1. Hf8C5N3 in R-3m, neutral C vacancy (site 2 of 3), 32-atom cell: DFT (PBEsol) density of states N(E) averaged over approximately EF ± 0.4 eV 0.226 states/eV per atom
2. Ru₅CuAl₆ in Immm, #71, neutral N interstitial defect (Nᵢ), 24-atom simulation cell: r²SCAN+rVV10 density of states N(E) averaged over approximately EF ± 0.4 eV 0.338 states/eV per atom
3. Ra₂ScPtO₆ in Fm3̄m, #225, neutral vacancy on the Pt sublattice (V_Pt), 40-atom simulation cell: HSE06 hybrid DFT density of states N(E) averaged over approximately EF ± 0.4 eV 0.518 states/eV per atom
4. corundum-type Ti₂O₃: WC (remark: doubtful: the average over energy may be far from the value at the Fermi level itself, and can even change the other way) density of states N(E) averaged over approximately EF ± 0.4 eV 0.587 states/eV per atom
5. PtAgBi₂ in P3̄m1, #164: DFT-LDA density of states N(E) averaged over approximately EF ± 0.4 eV 0.389 states/eV per atom
6. La₂Ir₄ZnGe₃ in P4̄m2, #115, neutral vacancy on the Ir sublattice (V_Ir) (site 1 of 3), 30-atom simulation cell: r²SCAN+SOC density of states N(E) averaged over approximately EF ± 0.4 eV 0.536 states/eV per atom
7. RuCoAl₂ in Pmm2, #25, neutral vacancy on the Al sublattice (V_Al) (next to 6 Al, 2 Co and 6 Ru), 24-atom simulation cell: DFT-LDA density of states N(E) averaged over approximately EF ± 0.4 eV 0.828 states/eV per atom
8. Si₇C in Pm, #6, As at the Si position (As_Si) (site 2 of 7), 1-in-28 replacement: AM05 density of states N(E) averaged over approximately EF ± 0.4 eV 0.154 states/eV per atom